First-principles data

Calculations on the (001) surface of α-Al (10.0 Å thick layer) with r2SCAN+D3(BJ) yield a density of states within about 0.2 eV of the Fermi energy of 0.436 states/eV per atom.
With PBE+D3, we obtain for the (110) surface of CuSn4 in Ccce (11.1 Å thick layer) a density of states within about 0.2 eV of the Fermi energy of 0.453 states/eV per atom.
Calculations on the (100) surface of Ga2AlAsSb2 in I-4m2 (10.7 Å thick layer) with PBE+D3(BJ) yield a density of states within about 0.2 eV of the Fermi energy of 0.392 states/eV per atom.
With GGA-PBE, we obtain for the (100) surface of TaWMo in I4mm (4.8 Å thick layer) a density of states within about 0.2 eV of the Fermi energy of 1.153 states/eV per atom.